Calculations on Re on Ta's site in Ta3N5 (Cmcm) (on the 8f site with 6 N neighbours at a mean 2.09 Å) with DFT (r2SCAN) yield a nearest-neighbor Re-N distance (charge state +1) of 1.75 Å, a Re displacement from the ideal lattice site, charge state +1 of 0.13 Å, a nearest-neighbor Re-N distance (charge state 0) of 1.92 Å and a Re displacement from the ideal lattice site, charge state 0 of 0.06 Å.